First-principles data

Calculations on the reaction O-H* + Hf(NEtMe)4 → O-Hf(NEtMe)3* + HNEtMe (Hf(NEtMe)4 = tetrakis(ethylmethylamido)hafnium) at a full inhibitor layer of (dimethylamino)trimethylsilane (bound by SiMe3(NMe2) + H* → SiC3H9* + C2H7N; 2.8 per nm²) on amorphous SiO2 with 4.1 OH per nm² (1.45 nm² cell, gas at 10 Pa) with transition-state theory on r²SCAN+rVV10 (remark: not checked against measurements; an unconfirmed saddle; one patch of a glass that a learned potential made; the slab has a lower form; with estimated vibrations) yield an Arrhenius activation energy of the reaction from the adsorbed state at 250 °C of 1.83 eV, a log10(ν / s⁻¹) of the reaction out of the adsorbed state at 250 °C of 8.7, a log10(k/s⁻¹) from the adsorbed state at 250 °C of -8.9, a lg(k_rev/s⁻¹), T = 250 °C of 7.3 and a log10 of the reactive sticking probability at 250 °C of -23.3.
Calculations on the reaction N-H* + HfCp(NMe2)3 → N-Hf(C5H5)(NMe2)2* + HNMe2 (HfCp(NMe2)3 = (cyclopentadienyl)tris(dimethylamido)hafnium) at a full inhibitor layer of acetylacetone (enol) (bound by Hacac + NH2* → C5H7O2* + NH3; 3.4 per nm²), less one molecule per cell, on non-crystalline Si3N4 with 4.3 surface NH2 and 4.3 surface NH per square nanometer (in-plane cell area 1.16 nm², pressure of the gas 10 Pa) with transition-state theory on rev-vdW-DF2//r²SCAN+rVV10 (remark: not checked against measurements; from a constrained structure, not a true saddle; its edge-sharing tetrahedra may be unusually reactive; one patch of a glass that a learned potential made; the slab has a lower form; with estimated vibrations) yield an Arrhenius activation energy of the reaction from the adsorbed state at 250 °C of 2.26 eV, a log10(k/s⁻¹) from the adsorbed state at 250 °C of -10.8 and a log10 of the reactive sticking probability at 250 °C of -23.5.